First-principles data

* Bi3S4 in No. 166, P replacing S (P(S)) (3-fold site), site fraction 1/16: HSE06+D3(BJ) ΔE_sub 0.61 eV
* CGe5Si4 in No. 44, Al replacing Si (Al(Si)) (site 1 of 4), site fraction 1/20: PBEsol ΔE_sub -0.24 eV
* In8SSe4Te3 in No. 156, Bi replacing Se (Bi(Se)) (site 3 of 4), site fraction 1/12: r2SCAN+D3(BJ) ΔE_sub 2.05 eV
* Cs3KS2 in P-4m2, Ba substituting for Cs (site 2 of 3), 1 in 12: PBEsol ΔE_sub 0.09 eV
* CS2V2 in No. 166, As replacing S (As(S)), site fraction 1/14: HSE06+D3(BJ) (remark: doubtful: it includes the strain energy of another functional's geometry) ΔE_sub 1.21 eV
* CoNi2Cu3Al6 in Cmmm, Fe substituting for Ni, 1 in 4: r2SCAN (remark: doubtful) ΔE_sub 0.81 eV
* CaHSbZn in No. 166, Te replacing Sb (Te(Sb)), site fraction 1/8: PBEsol ΔE_sub 0.04 eV
* BiLaTe in No. 129, P replacing Te (P(Te)), site fraction 1/8: TM (remark: doubtful: it includes the strain energy of another functional's geometry) ΔE_sub 1.72 eV
* Lu2ScAlO6 in C2/m, Zr substituting for Sc, 1 in 4: PBEsol ΔE_sub 2.31 eV
* Co2FeAl in Fm-3m, In substituting for Fe, 1 in 8: PBEsol ΔE_sub 1.14 eV
* Al2Co2IrRhTi2 in No. 115, Nb replacing Ti (Nb(Ti)), site fraction 1/8: r2SCAN+rVV10 (remark: doubtful: it includes the strain energy of another functional's geometry) ΔE_sub 1.02 eV
* α-germanium(II) telluride, Mg replacing Ge (Mg(Ge)), site fraction 1/16: TM (remark: doubtful: it includes the strain energy of another functional's geometry) ΔE_sub -1.49 eV
* SrCo2Al9 in P6/mmm, Au substituting for Co, 1 in 4: PBEsol ΔE_sub 1.66 eV
* NbMoSn2S8 in Pmm2, Sb substituting for Sn (site 2 of 2), 1 in 4: HSE06 (remark: doubtful: it includes the strain energy of another functional's geometry) ΔE_sub 0.25 eV
* AsSe3Y4 in No. 139, P replacing Se (P(Se)) (site 1 of 2), site fraction 1/12: SOGGA11 (remark: doubtful: it includes the strain energy of another functional's geometry) ΔE_sub -0.13 eV
* AlHfPd6 in No. 123, Ta replacing Hf (Ta(Hf)), site fraction 1/4: HSE06 ΔE_sub 1.35 eV
* Sb8Te3 in No. 12, I replacing Te (I(Te)) (6-fold site), site fraction 1/9: HSE06+D3(BJ) ΔE_sub 0.14 eV
* AuLi2Sn2 in No. 70, Ag replacing Au (Ag(Au)), site fraction 1/6: r2SCAN+SOC (remark: doubtful: it includes the strain energy of another functional's geometry) ΔE_sub 0.79 eV
* cristobalite-type NOP in No. 24, As replacing P (As(P)), site fraction 1/12: MACE-MPA-0+D3(BJ) (machine-learned potential) (remark: doubtful: the cell isn't fully relaxed) ΔE_sub 3.22 eV
* AlB2-type NbB2 in P6/mmm, La substituting for Nb, 1 in 8: r2SCAN (remark: doubtful) ΔE_sub 3.44 eV
* Hg5ZnS6 in P3m1, Cd substituting for Hg (site 2 of 5), 1 in 20: HSE06 (remark: doubtful: it includes the strain energy of another functional's geometry) ΔE_sub -1.06 eV
* Ni6Se2Sn in No. 8, In replacing Sn (In(Sn)), site fraction 1/4: PET-OMat-S (machine-learned potential) ΔE_sub 0.38 eV
* AsS3Sb in No. 62, Bi replacing Sb (Bi(Sb)), site fraction 1/8: r2SCAN+rVV10 (remark: doubtful: the cells may differ in a second way, such as a distortion that only some of them made, so their differences needn't come from the stated change) ΔE_sub -0.36 eV
* InPd7 in No. 225, Pb replacing In (Pb(In)), site fraction 1/4: SevenNet-0 (machine-learned potential) ΔE_sub 0.68 eV